DFT results

LAK gives CaMgRb2F6 (space group Fm-3m) a theoretical lowest direct bandgap of 7.506 eV.
GW (G₀W₀@PBE) gives rock-salt lead sulfide (under biaxial strain of +1% in the (001) plane) a theoretical lowest direct bandgap of 0.875 eV. In the lab, unstrained PbS (rocksalt, Fm-3m) shows a smallest direct gap of 0.41 eV (300 K, direct).